Computed values

Compound, Space group, System, Functional, Result
Pd5Cu, "Cmmm, #65", "+1.5% biaxial strain in the (001) plane, other dimensions held", PET-OMAD-S (machine-learned potential), "energy difference ΔE with respect to the unstrained lattice 7.199 meV atom⁻¹; average in-plane normal stress (+ tensile, − compressive) 5.348 GPa"
TaNb5C3Se6, "Cm, #8", -, rev-vdW-DF2, D(E) averaged from about 0.4 eV below to about 0.4 eV above EF 0.251 states/eV per atom
BaCaHgP2, P1, P1 order with 50% unlike pairs, GGA-PBEsol, ΔHf -0.83 eV/atom
CuAuInAlTe4, I-4, +0.8% biaxial strain in the (110) plane, PET-OMAD-S (machine-learned potential), mean atomic volume 30.0 Å³ per atom